monoclinic Cu<sub>2</sub>TlInTe<sub>4</sub> (#5) | DFT-LDA (remark: doubtful: it includes the strain energy of another functional's geometry) | ΔE<sub>mix</sub> vs. I-42d CuInTe<sub>2</sub> and I-42d CuTlTe<sub>2</sub>: 0.505 meV/atom